r²SCAN+rVV10 gives La4PdSe2S (P2/m) a width of hyperbolic range of 0.00 eV and a mean interband ε2 from 800 to 2500 nm of 21.
r²SCAN gives As₂Bi₂Pd₇Sb (I4/mmm, no. 139) a width of hyperbolic range of 0.16 eV and a mean interband ε2 from 800 to 2500 nm of 44.
r²SCAN gives RhTa₅W₄ (P4/mmm, no. 123) a width of hyperbolic range of 0.00 eV and a mean interband ε2 from 800 to 2500 nm of 57.
r²SCAN gives In₃Mg₂Ni₂ (C2/m, no. 12) a width of hyperbolic range of 0.00 eV and a mean interband ε2 from 800 to 2500 nm of 32.
r²SCAN gives GaS₂Se₃Y₆ (C2/m, no. 12) a width of hyperbolic range of 0.00 eV and a mean interband ε2 from 800 to 2500 nm of 9.3.
r²SCAN gives Cu₆InZn₅ (Cmmm, no. 65) a width of hyperbolic range of 0.00 eV and a mean interband ε2 from 800 to 2500 nm of 8.3.
r²SCAN gives CaPd3Pt2 (P6/mmm) a width of hyperbolic range of 0.00 eV and a mean interband ε2 from 800 to 2500 nm of 42.
r²SCAN gives In₂Mg₈Zn (Immm, no. 71) a width of hyperbolic range of 0.00 eV and a mean interband ε2 from 800 to 2500 nm of 51.
r²SCAN gives As₂CaPd₅Y (P4/mmm, no. 123) a width of hyperbolic range of 0.00 eV and a mean interband ε2 from 800 to 2500 nm of 38.
r²SCAN gives Al₂O₆Sb (P4₂/mnm, no. 136) a width of hyperbolic range of 0.00 eV and a mean interband ε2 from 800 to 2500 nm of 1.9.
r²SCAN gives Y2Ir4CuGa3 (P-4m2) a width of hyperbolic range of 0.00 eV and a mean interband ε2 from 800 to 2500 nm of 37.
r²SCAN gives CSc₈Se₃Te₃ (R3̄m, no. 166) a width of hyperbolic range of 0.00 eV and a mean interband ε2 from 800 to 2500 nm of 22.
r²SCAN gives Al₂Ca₃Ni₄ (C2/m, no. 12) a width of hyperbolic range of 0.00 eV and a mean interband ε2 from 800 to 2500 nm of 28.
r²SCAN predicts that Au₂LaZn₆ (P4/mmm, no. 123) has a width of hyperbolic range of 0.00 eV and a mean interband ε2 from 800 to 2500 nm of 35.
r²SCAN gives RhPd3Pt4 (Immm) a width of hyperbolic range of 0.00 eV and a mean interband ε2 from 800 to 2500 nm of 52.
r²SCAN gives Au₃InLa₃Mg₂ (Amm2, no. 38) a width of hyperbolic range of 0.00 eV and a mean interband ε2 from 800 to 2500 nm of 36.
r²SCAN predicts that La2Ag5Zn5 (Pmmm) has a width of hyperbolic range of 0.00 eV and a mean interband ε2 from 800 to 2500 nm of 43.
r²SCAN predicts that Mg₂P₂Rh₅Zn (P4/mbm, no. 127) has a width of hyperbolic range of 0.00 eV and a mean interband ε2 from 800 to 2500 nm of 36.
r²SCAN gives Y3Rh4Zn4 (Immm) a width of hyperbolic range of 0.00 eV and a mean interband ε2 from 800 to 2500 nm of 46.
r²SCAN predicts that GaLa₂Pd₃Sn₄ (P4̄m2, no. 115) has a width of hyperbolic range of 0.00 eV and a mean interband ε2 from 800 to 2500 nm of 25.
r²SCAN gives LaPd4As3 (P4/mmm) a width of hyperbolic range of 0.00 eV and a mean interband ε2 from 800 to 2500 nm of 24.
r²SCAN gives EuTl₂Y (P4/mmm, no. 123) a width of hyperbolic range of 0.00 eV and a mean interband ε2 from 800 to 2500 nm of 32.
r²SCAN gives Ho5Rh3 (P63/mcm) a width of hyperbolic range of 0.00 eV and a mean interband ε2 from 800 to 2500 nm of 42.
r²SCAN+rVV10 gives AsNi₂Te₂ (P6₃/mmc, no. 194) a width of hyperbolic range of 0.00 eV and a mean interband ε2 from 800 to 2500 nm of 34.
r²SCAN gives Ga₂Pt₄ScZn (P4/mmm, no. 123) a width of hyperbolic range of 0.00 eV and a mean interband ε2 from 800 to 2500 nm of 22.
r²SCAN gives CuGePd (C2/m, no. 12) a width of hyperbolic range of 0.00 eV and a mean interband ε2 from 800 to 2500 nm of 44.
r²SCAN gives Co₂Ga₄Ru (I4/mmm, no. 139) a width of hyperbolic range of 0.00 eV and a mean interband ε2 from 800 to 2500 nm of 35.
r²SCAN predicts that As₃Ca₂Ni₄Sn (P4̄m2, no. 115) has a width of hyperbolic range of 0.00 eV and a mean interband ε2 from 800 to 2500 nm of 27.
r²SCAN gives AlNb₂Sc (P4/mmm, no. 123) a width of hyperbolic range of 0.00 eV and a mean interband ε2 from 800 to 2500 nm of 54.
r²SCAN predicts that ScTiAu4Ga2 (P4/mmm) has a width of hyperbolic range of 0.00 eV and a mean interband ε2 from 800 to 2500 nm of 39.
r²SCAN gives OP₄Sc₅ (I4, no. 79) a width of hyperbolic range of 0.00 eV and a mean interband ε2 from 800 to 2500 nm of 6.5.
r²SCAN gives AuGaY (C2/m, no. 12) a width of hyperbolic range of 0.00 eV and a mean interband ε2 from 800 to 2500 nm of 31.